Calculated properties

vdW-DF-C09 run on tetragonal FePtCu2 [I-4m2, tetragonal], point defect Ag(Pt), substituted fraction x = 1/8 (remark: doubtful: it includes the strain energy of another functional's geometry) finished: energy of substitution = 1.3 eV
r²SCAN run on Ba2H3I [P-3m1], neutral I vacancy, 24-atom cell finished: mean outward relaxation of the nearest neighbours around the defect = -0.005 angstrom, maximum displacement of a host atom from its unrelaxed position = 0.024 angstrom
r²SCAN run on InAlBP3 [Cm] finished: calculated bandgap = 0.9 eV
WC run on hexagonal ScInAl [P-6m2, hexagonal] finished: electronic DOS in a window of about ±0.2 eV centered on the Fermi energy = 0.434 states/eV per atom, mean carrier speed at the Fermi energy = 4.906 10⁵ m/s